Simulation summary

| formula | space group | functional | remark | ΔH$_{f}$ [eV/atom] |
|---|---|---|---|---|
| Rh$_{4}$Zn$_{3}$Bi | I4/mmm | PBEsol | - | -0.29 |
| FePt$_{4}$PdSb | P4/mmm | SevenNet-0 (machine-learned potential) | - | -0.20 |
| NaCaSbCl6 | P312 | HSE06 | - | -1.65 |
| Mn$_{2}$B$_{2}$Al MAB phase | Cmmm | PET-OMat-S (machine-learned potential) | - | -0.50 |
| C14H20AuF12N2O2 | P2/c | r2SCAN+D4 | - | -0.71 |
| SbPSe | P4/nmm | PET-OMat-S (machine-learned potential) | - | 0.12 |
| Ge$_{2}$CdBr$_{6}$ | P$\bar{3}$1m | rev-vdW-DF2 | - | -0.90 |
| NbMoAl$_{6}$ | Cmmm | r2SCAN | - | -0.40 |
| KLiSn$_{4}$I$_{10}$ | I422 | r2SCAN | - | -0.87 |
| Cu$_{4}$Zn$_{5}$ | I4/mmm | MS1 | doubtful: it includes the strain energy of another functional's geometry | -0.09 |
| CaAgS$_{2}$ | P4/mmm | PBEsol | - | -1.04 |
| Cd$_{4}$HgO$_{5}$ | C2/m | PBEsol | - | -0.91 |
| AsFCl2 | Cm, no. 8 | r2SCAN+D3(BJ) | doubtful: it relaxed to a cell whose proportions differ from the given one's by over 8% | -1.31 |
| CaPtAl$_{4}$Ge$_{2}$ | R$\bar{3}$m | PBEsol | - | -0.60 |
| USbTe | I4/mmm | PBEsol | - | -0.43 |
| ZrMn$_{2}$P$_{2}$ | I4/mmm | PBEsol | - | -0.97 |
| NbPt$_{3}$ | Pmmn | SCAN | doubtful: it includes the strain energy of another functional's geometry | -0.82 |
| C6H8I2N2Ni | P2/c | LDA | doubtful: it includes the strain energy of another functional's geometry | -0.29 |
| WMo$_{2}$Ru$_{3}$ | P$\bar{6}$m2 | RPA@r2SCAN | - | 0.09 |
| LaLu$_{5}$IrSe$_{2}$ | Amm2 | MACE-MPA-0 (machine-learned potential) | - | -0.87 |
| PbSb2O6-type MnSb$_{2}$O$_{6}$ | - | N12 | - | -1.40 |
| PdSn$_{5}$Sb$_{4}$ | I4/mmm | r2SCAN | - | 0.03 |
| Sn$_{2}$VMo$_{2}$Te$_{10}$ | P$\bar{3}$m1 | LDA | doubtful: it includes the strain energy of another functional's geometry | -0.01 |
| CaInCl$_{3}$ | R3m | SCAN | doubtful: it includes the strain energy of another functional's geometry | -2.03 |